Simulation summary

Within B2GP-PLYP-D3(BJ)//ωB97X-D3(BJ), the gas-phase ion-pair formation e⁻ + AsCl2(hmds) → AsCl2⁻ + hmds⁺ (rearranged) + e⁻ (hmds: bis(trimethylsilyl)amido) (remark: not checked against measurements; a ground state's spin is unsure) is found to have a 0 K thermochemical threshold energy of 7.16 eV. Within B2GP-PLYP-D3(BJ)//ωB97X-D3(BJ), the gas-phase ion-pair formation e⁻ + SiH2(NMe2) → SiH2⁻ + NMe2⁺ (rearranged) + e⁻ (remark: not checked against measurements) is found to have a 0 K thermochemical threshold energy of 7.77 eV. the gas-phase dissociative ionization e⁻ + AlMe2(StBu) → AlMe2 + StBu⁺ (rearranged) + 2 e⁻ was studied in CCSD(T)//ωB97X-D3(BJ) (remark: not checked against measurements), where its 0 K thermochemical threshold energy equals 10.48 eV. the gas-phase ion-pair formation e⁻ + VEt3(OH) → VEt3⁺ (rearranged) + OH⁻ + e⁻ was studied in PBE0-D3(BJ)//ωB97X-D3(BJ) (remark: not checked against measurements), where its 0 K thermochemical threshold energy equals 8.88 eV. Within r²SCAN-D4//ωB97X-D3(BJ), the gas-phase dissociative electron attachment e⁻ + S(NHMe)(NEtMe) → S(NHMe) + NEtMe⁻ (remark: not checked against measurements) is found to have a 0 K thermochemical threshold energy of 1.32 eV. Within CCSD(T)//ωB97X-D3(BJ), the gas-phase dissociative electron attachment e⁻ + SiF3(OSiMe3) → SiF2(OSiMe3)⁻ + F (remark: not checked against measurements) is found to have a 0 K thermochemical threshold energy of 5.03 eV. Within ωB97M-V//ωB97X-D3(BJ), the gas-phase ion-pair formation e⁻ + CrO2(OH)(OiPr) → CrO2(OH)⁻ + OiPr⁺ (rearranged) + e⁻ (remark: not checked against measurements; the double hybrid and the other functionals disagree) is found to have a 0 K thermochemical threshold energy of 5.65 eV. the gas-phase dissociative electron attachment e⁻ + MnCp(CO)2(PH3) → Mn(CO)2(PH3) + Cp⁻ was studied in ωB97M-V//ωB97X-D3(BJ) (remark: not checked against measurements; the double hybrid and the other functionals disagree), where its 0 K thermochemical threshold energy equals 2.66 eV.